Calculated properties

[DFT-PBEsol] Mg3PN3 (P63/mmc): bulk modulus = 101 GPa
[DFT (r2SCAN)] Al5InAs4P2 (#156): bulk modulus = 77 GPa